SnSSe, isolated sheet, +0.8% biaxial strain in its plane by DFT (PBEsol) (remark: doubtful) -> ionization energy 6.40 eV
MoW2S4Se2, isolated sheet, +3% biaxial strain in its plane by DFT-LDA (remark: doubtful) -> ionization energy 5.98 eV
ZrNBr, isolated sheet, -2% biaxial strain in its plane by r²SCAN+rVV10 -> ionization energy 6.50 eV
CoO2, sheet, +1.6% uniaxial strain in its plane, at right angles to a shortest lattice vector by r2SCAN meta-GGA -> ionization energy 8.14 eV
NbS2I2, isolated sheet by DFT (PBEsol) -> ionization energy 5.41 eV
MoW3Se6Te2, sheet, +2% uniaxial strain in its plane, at right angles to a shortest lattice vector by HSE06@PBE (remark: doubtful) -> ionization energy 4.93 eV
Hf2Sn2TeS3Se4, sheet, +2% biaxial strain in its plane by HSE06@PBE -> ionization energy 6.45 eV
BiSbS3, isolated sheet, on the lattice of BiSbSe3 by DFT (PBE) (remark: doubtful) -> ionization energy 6.28 eV
PtHfS2Se2, isolated sheet by SCAN (remark: doubtful) -> ionization energy 5.98 eV
ZrSSe, isolated sheet by PBE+SOC -> ionization energy 5.63 eV
PtSnS4, isolated sheet by BLYP -> ionization energy 6.02 eV
GeSb2Te4, sheet by HSE03 (remark: doubtful) -> ionization energy 4.53 eV